At the r²SCAN level, Y2NS (No. 194) shows a wavelength at the reflectance minimum of 400 nm and a dip reflectance of 14 %.

At the r2SCAN+rVV10 level, Cs5NbO4F2 (No. 38) shows an energy spacing of the two uppermost valence bands of 0.00 eV.

According to r2SCAN+rVV10 shifted to the HSE06 gap, Hg3SnTe2F6 (P-3m1) has an ordinary-ray index of refraction at a wavelength of 589 nm of 2.53 and a refractive index nc at 589 nm of 2.41.

At the r²SCAN level, Li3AuO3 (lithium gold oxide) (No. 136) shows a first-order pressure coefficient of the electronic gap of 8.1 meV/GPa, a calculated slope of Eg versus the natural logarithm of volume of -0.67 eV, a calculated direct-gap volume deformation potential aV of -0.96 eV and an incompressibility K of 82.4 GPa.

At the r²SCAN level, Rb2CeW3O12 (rubidium cerium tungsten oxide) (No. 166) shows a mn* parallel to the (001) plane of 19 m₀ and an effective electron mass in the c direction of 8.2 m₀.

At the r²SCAN level, the Sc-Rh-Au compound Sc6RhAu5 (No. 65) shows an E_f of -0.87 eV atom⁻¹.

At the r²SCAN level, the La-Pt-Al compound LaPtAl3 (No. 62) shows a minimum platinum–aluminum bond distance d_min of 2.44 Å and a minimum lanthanum–aluminum bond distance d_min of 3.16 Å.

According to r²SCAN, La2NiTiS5 (lanthanum nickel titanium sulfide) (No. 36) has an incompressibility of 82 GPa.